Within r²SCAN, rhombohedral Al4C3 [R-3m] is found to have a mean linear expansion coefficient α at 1000 K of 8.5 ×10⁻⁶ K⁻¹ and a mean linear expansion coefficient α at 1300 K of 8.7 ×10⁻⁶ K⁻¹. Within r²SCAN, B2 ruthenium monosilicide is found to have a mean linear expansion coefficient α at 100 K of 3.9 ×10⁻⁶ K⁻¹, a mean linear expansion coefficient α at 200 K of 7.2 ×10⁻⁶ K⁻¹, a mean linear expansion coefficient α at 300 K of 8.3 ×10⁻⁶ K⁻¹, a mean linear expansion coefficient α at 400 K of 8.8 ×10⁻⁶ K⁻¹, a mean linear expansion coefficient α at 500 K of 9.0 ×10⁻⁶ K⁻¹ and a mean linear expansion coefficient α at 700 K of 9.2 ×10⁻⁶ K⁻¹. Mg4IrPdSi2 [P-6m2] was studied in r²SCAN, where its mean linear expansion coefficient α at 100 K equals 6.5 ×10⁻⁶ K⁻¹, its mean linear expansion coefficient α at 200 K equals 10.3 ×10⁻⁶ K⁻¹, its mean linear expansion coefficient α at 300 K equals 11.5 ×10⁻⁶ K⁻¹, its mean linear expansion coefficient α at 400 K equals 12.1 ×10⁻⁶ K⁻¹, its mean linear expansion coefficient α at 500 K equals 12.3 ×10⁻⁶ K⁻¹ and its mean linear expansion coefficient α at 700 K equals 12.6 ×10⁻⁶ K⁻¹. Within r²SCAN+U, distorted infinite-layer CaFeO2 is found to have a mean linear expansion coefficient α at 100 K of 2.9 ×10⁻⁶ K⁻¹, a mean linear expansion coefficient α at 200 K of 6.7 ×10⁻⁶ K⁻¹, a mean linear expansion coefficient α at 300 K of 8.4 ×10⁻⁶ K⁻¹, a mean linear expansion coefficient α at 400 K of 9.2 ×10⁻⁶ K⁻¹, a mean linear expansion coefficient α at 500 K of 9.6 ×10⁻⁶ K⁻¹ and a mean linear expansion coefficient α at 700 K of 10.1 ×10⁻⁶ K⁻¹. Within r²SCAN+rVV10, ordered Hg0.5Cd0.5Te [P3m1] is found to have a mean linear expansion coefficient α at 100 K of 1.5 ×10⁻⁶ K⁻¹, a mean linear expansion coefficient α at 200 K of 3.3 ×10⁻⁶ K⁻¹, a mean linear expansion coefficient α at 300 K of 3.7 ×10⁻⁶ K⁻¹, a mean linear expansion coefficient α at 400 K of 3.9 ×10⁻⁶ K⁻¹, a mean linear expansion coefficient α at 500 K of 3.9 ×10⁻⁶ K⁻¹ and a mean linear expansion coefficient α at 700 K of 4.0 ×10⁻⁶ K⁻¹. MgMnGe [P4/nmm] was studied in r²SCAN, where its mean linear expansion coefficient α at 1000 K equals 17.3 ×10⁻⁶ K⁻¹. Within r²SCAN, Ti7TaN8 [Fm-3m] is found to have a mean linear expansion coefficient α at 100 K of 2.9 ×10⁻⁶ K⁻¹, a mean linear expansion coefficient α at 200 K of 5.8 ×10⁻⁶ K⁻¹, a mean linear expansion coefficient α at 300 K of 7.4 ×10⁻⁶ K⁻¹, a mean linear expansion coefficient α at 400 K of 8.3 ×10⁻⁶ K⁻¹, a mean linear expansion coefficient α at 500 K of 8.7 ×10⁻⁶ K⁻¹ and a mean linear expansion coefficient α at 700 K of 9.2 ×10⁻⁶ K⁻¹. In4SbAs3 [P-43m] was studied in r²SCAN+rVV10, where its mean linear expansion coefficient α at 1000 K equals 5.6 ×10⁻⁶ K⁻¹ and its mean linear expansion coefficient α at 1300 K equals 5.6 ×10⁻⁶ K⁻¹.